compound	system	theory	remark	relative energy with respect to the ferroelectric Pca2_1 film [meV per formula unit]
vacancy-compensated Ca-doped Hf0.5Zr0.5O2 (monoclinic, P21/c) with 3.12% Ca on cation sites and 1.56% vacancies on O sites	polar-phase (001) in-plane lattice, ε∥ = -3%, this phase in its lowest-energy epitaxial orientation, single quasirandom Zr16Hf15CaO63 supercell	HSE06 on r2SCAN+rVV10 geometries	not checked against measurements	-42.4